Task: estimate the r2SCAN meta-GGA result for RbNaReH9 (Pnma).
Answer: mean Bader basin volume (Rb) 27.2 Å³, mean Bader basin volume (Na) 9.8 Å³, mean Bader basin volume (Re) 13.4 Å³ and mean Bader basin volume (H) 9.1 Å³

Task: estimate the r2SCAN meta-GGA result for TiRh8Sn2 (Immm).
Answer: mean Bader basin volume (Ti) 8.8 Å³, mean Bader basin volume (Rh) 16.2 Å³ and mean Bader basin volume (Sn) 17.0 Å³

Q: What does r2SCAN+rVV10 give for C2H5N9O (P21/c)?
A: The mean Bader basin volume (C) is 5.0 Å³, the mean Bader basin volume (H) is 2.0 Å³, the mean Bader basin volume (O) is 19.3 Å³ and the mean Bader basin volume (N) is 13.1 Å³.

Q: What does r2SCAN+rVV10 give for Ra2GaGeN (P21/m, no. 11)?
A: The mean Bader basin volume (Ra) is 32.8 Å³, the mean Bader basin volume (Ga) is 20.2 Å³, the mean Bader basin volume (Ge) is 38.1 Å³ and the mean Bader basin volume (N) is 18.9 Å³.